Compound & Case & Method & Remark & Bader charge of the reacting H atom at the transition state [e] & Bader charge of the reacting Zr atom at the transition state [e] & Bader charge of the reacting Cl atom at the transition state [e] \\
\hline
a-HfO2 with a surface OH coverage of 6.7 per nm² & reaction O-H* + ZrCl4 → O-ZrCl3* + HCl at a full inhibitor layer of aniline (bound by aniline + OH* → C6H6N* + H2O; 4.2 per nm²), supercell area of 1.19 nm² & r2SCAN+rVV10 & one patch of a glass that a learned potential made & 0.47 & 2.49 & -0.56 \\